Simulation summary

NpLaCs2Se4 (P-3m1) | r2SCAN+rVV10 shifted to the HSE06 gap | refractive index in the long-wavelength limit 2.32 | electronic contribution to the dielectric constant 5.36 | n(589 nm) 2.55 | long-wavelength refractive-index anisotropy 0.216 | birefringence at a wavelength of 589 nm 0.400 | direct-transition absorption onset at α = 1 × 10⁴ cm⁻¹ 1.76 eV
La2Ga6Al (P-3m1) | r²SCAN | volume 20.5 Å^3/atom